DFT results

non-crystalline In-Zn oxide of metal composition In:Zn = 2:1, O atom (bonded to 3 In and 1 Zn; 3.42 Å from the defect) at an O vacancy (charge 0; the missing O was bonded to 4 In; nearest metals In at 2.0 Å, In at 2.0 Å, In at 2.5 Å, In at 2.6 Å and In at 3.3 Å) by HSE06 on r2SCAN geometries (remark: such values missed their lab check; a learned potential made the glass; it may ionize in a larger cell; includes a lasting rearrangement of the glass) → ¹⁷O quadrupole coupling constant (C_Q) 2.54 MHz
non-crystalline Ga-Zn oxide of metal composition Ga:Zn = 1:2, O atom (bonded to 1 Ga and 2 Zn; to 1 Ga and 3 Zn without the defect; 2.80 Å from the defect) at an O vacancy holding one H (charge +1; as H on metal; the missing O was bonded to 4 Zn; nearest metals Zn at 1.7 Å, Zn at 2.0 Å, Zn at 2.2 Å, Zn at 2.7 Å and Zn at 3.2 Å) by r²SCAN (remark: such values missed their lab check; a learned potential made the glass) → ¹⁷O quadrupole coupling constant (C_Q) 5.89 MHz, EFG asymmetry parameter η 0.71
amorphous HfO₂ surface with 6.7 OH groups per nm², band of the antisymmetric Si-C stretch of CH3 bonded to Si (mixed with the rock of CH3 bonded to Si; 2 modes per cell) at the reacting site after the step O-H* + SiMe3(NMe2) → O-SiMe3* + HNMe2, 1.2 nm² surface cell by r2SCAN+rVV10 (remark: not checked against measurements; one small patch, and a learned potential made the glass; the product may have lower forms) → infrared band strength per cell for out-of-plane polarisation 2.4 km/mol
Si₃H₈ adsorbed on the Si-terminated TaSi₂(10-12) surface pre-covered by 15.7 F nm⁻², supercell area of 1.53 nm² by RPBE//rev-vdW-DF2 (remark: the same calculation in rev-vdW-DF2 missed its lab check on clean surfaces; the surface itself rearranges; the layer rearranges into a lower form than its reference; an adsorbed state may be short-lived; it may split as it lands; the layer has a lower arrangement that the search missed; the search may have missed a lower arrangement of the layer; may include a further rebuilding of the surface; the clean surface was searched harder than the layer; it binds differently on the clean surface) → shift in adsorption energy vs. the clean surface (positive if weaker) 0.61 eV
ZnSe, Zn-site As, charge state +1, free-carrier scattering neglected by HSE06 (partly with r2SCAN force constants) + T-matrix and Boltzmann transport (remark: the same calculation in r2SCAN missed its lab check on dopants that give free carriers; the defect's scattering is probably a little low; from a small supercell, whose images affect the defect strongly) → defect concentration for a 10% reduction in lattice thermal conductivity at 300 K 8.3e+18 per cm³, defect concentration for a 50% reduction in lattice thermal conductivity at 300 K 1.5e+20 per cm³
NbAl3 (space group I4/mmm), Ta on Nb's site by r²SCAN (remark: not checked against measurements) → solution energy of Ta relative to bulk Ta and bulk Nb 0.43 eV
(110) surface of ZnF₂, reaction Zn(en)* + 2 F* → Zn vacancy + ZnF2(en)(g) (en = ethylenediamine) at a top Zn atom (originally bonded to 5 F), 1.65 nm² supercell by r2SCAN+rVV10 (remark: not checked against measurements) → energy change on desorption of the etch product 5.40 eV
hydroxylated (101) face of α-cristobalite SiO₂ with 4.9 OH nm⁻² present as single silanols, band of the Si-O stretch of O bonded to Ru and Si (one mode per cell) at the reacting site after the step O-H* + RuCpEt(CO)2 → O-Ru(C5H5)(CO)2* + C2H6, 1.6 nm² surface cell by r2SCAN+rVV10 (remark: such values missed their lab check in r2SCAN+rVV10; the product may have lower forms) → harmonic vibrational frequency 1002 cm^-1, harmonic wavenumber ν̃ of the deuterated analogue (D instead of H) 1002 cm^-1
free-standing 2H-MoS₂ ML with Co at one Mo site and an H atom adsorbed beside it by rev-vdW-DF2 (remark: a lower bound, as the guest's own compounds aren't counted; not checked against measurements) → formation energy in the neutral charge state (Mo-rich limit, μ_Co from hcp Co, μ_H from H₂ gas) 3.54 eV, formation energy in the neutral charge state (S-rich limit, μ_Co from hcp Co, μ_H from H₂ gas) 0.86 eV
gas-phase dissociation La(OEt)3 → La(OEt)2 + OEt by r2SCAN-D4//ωB97X-D3(BJ) (remark: not checked against measurements; a structure keeps a stray imaginary mode) → BDE at 0 K 4.33 eV
substitutional carbon (C_O) with additional fluorine near the a-HfO₂/a-In₂O₃ heterointerface, 6.4 angstroms inside the In₂O₃ (amorphous) from interface 1 by r²SCAN (remark: one site in one model; one charge is only metastable; includes a wider rearrangement of the stack; an unsure charge correction; its depth differs with its charge; the same calculation in HSE06 missed its lab check) → Fermi level above the amorphous In₂O₃ VBM at which charge states +5 and +3 have equal formation energy 3.28 eV
amorphous In-Ga-Zn oxide (In:Ga:Zn = 1:3:6), O atom (bonded to 1 Ga and 3 Zn; 3.62 Å from the defect) at an O vacancy holding one H (charge -1; as H on metal; the missing O was bonded to 1 In, 1 Ga and 2 Zn; nearest metals Zn at 1.6 Å, Zn at 1.8 Å, Ga at 2.2 Å, In at 2.3 Å and Zn at 2.6 Å) by LAK on r2SCAN geometries (remark: such values missed their lab check; a learned potential made the glass; it may ionize in a larger cell; metals trap two of the electrons, and in HSE06 such forms are almost never as stable as charge +1) → ¹⁷O quadrupole coupling constant (C_Q) 1.60 MHz
amorphous In-Ga-Zn-O (In:Ga:Zn = 2:3:1), O atom (bonded to 3 In and 1 Zn; 3.18 Å from the defect) at interstitial H (charge +1; as a hydroxyl; nearest metals Ga at 2.5 Å, Zn at 2.6 Å, Zn at 2.8 Å, In at 2.9 Å and In at 2.9 Å) by r²SCAN (remark: not checked against measurements; a learned potential made the glass; without the cell's charged background, about 0.2 eV higher per unit of positive charge; with the core hole its sign may differ) → initial-state ΔBE(O 1s) vs. the O mean in the defect-free film 0.26 eV, O 1s binding energy shift in the initial-state approximation, relative to the same atom without the defect 0.20 eV
beta-Ga₂O₃, Ga-site Li, charge 0, spin 1, on the Ga site with 4 O at a mean 1.84 Å, about C1 symmetry, nucleus: O with 3 Ga at 1.85 to 2.00 Å, 4.93 Å from the atom with the most spin by HSE → isotropic part of the ¹⁷O hyperfine tensor -15.3 MHz, uniaxial hyperfine constant b of the oxygen-17 nucleus (A∥ = a + 2b) -10.9 MHz, electric quadrupole interaction constant eQV_zz/h of O-17 3.53 MHz, EFG asymmetry parameter η 0.10, net unpaired spin inside the atomic Voronoi polyhedron 0.123 electrons, atomic s spin population ρs (PAW sphere) 0.005 electrons
orthorhombic MgZnO₂ (space group Pmc2₁, #26), Mg-site Pb, atomically ordered alloy by r²SCAN → Bader charge on Pb for defect charge state q = +2 1.99 e, Bader charge on Pb for defect charge state q = +1 1.57 e, Bader charge on Pb for defect charge state q = 0 1.26 e
gaseous Nb(C11H19N2)3Cl2 (C11H19N2 has SMILES CC(C)(C)c1cc(C(C)(C)C)[n-]n1), from the crystal with space group P21/c, 4 formula units per primitive cell by rev-vdW-DF2 → dipole moment μ 1.54 D, mean distance between bonded niobium and chlorine atoms 2.430 Å, mean distance between bonded niobium and nitrogen atoms 2.121 Å